First-principles data

We ran RPBE on NH₃ adsorbed at the bare (100) facet of TiN (molecular adsorption, coverage 0.86 nm⁻²) and found that its shortest bond from adsorbate N to surface Ti is 2.38 Å.